Computed values

[HSE06 (partly with r²SCAN force constants) + T-matrix and Boltzmann transport] wurtzite gallium mononitride, Sn atom occupying a Ga lattice site (SnGa), charge +1, no free-carrier scattering, 1e20 defects/cm³, averaged over directions (remark: the same calculation in r2SCAN missed its lab check on dopants that give free carriers; the defect's scattering is probably a little low): lattice contribution to the thermal conductivity at 200 K = 247 W/m·K, lattice contribution to the thermal conductivity at 400 K = 123 W/m·K, lattice contribution to the thermal conductivity at 600 K = 83.3 W/m·K
[r2SCAN] regular C-C bond with added F near the interface of SiO2 on the polar faces of 4H-SiC (model 4), 1.1 Å into the 4H-SiC from interface 1, the Si face, (0001), of 4H-SiC against SiO2 (remark: one site in one model; a metastable level in HSE06; the passivant doesn't stay bonded at the defect; the defect moves or rebonds away from this site; the same calculation in HSE06 missed its lab check): Fermi level above the 4H-SiC VBM at which charge states +1 and 0 have equal formation energy = 1.06 eV, Fermi level above the 4H-SiC VBM at which charge states 0 and -1 have equal formation energy = 0.46 eV